tetragonal BaO6Sc2Sr2 in I4/mmm, no. 139, neutral point defect Sr_i, 33-atom simulation cell, with respect to the elemental phases | r²SCAN+D3(BJ)-ATM | energy of formation 4.7 eV
monoclinic PSe3Sn in P21/c, no. 14, point defect Ga_Sn, substituted fraction x = 1/8 | r²SCAN+rVV10 | ΔE_sub 0.9 eV
monoclinic C5Nb2Ta4 in C2/m, no. 12 | PET-OMat-S (machine-learned potential) | lowest optical-branch frequency at the BZ center (negative for an imaginary mode) 129.3 cm^-1
monoclinic B4Co2FeNi in Pm, no. 6 | HSE06 | electronic density of states near the Fermi level (within about 0.4 eV) 0.081 states/eV per atom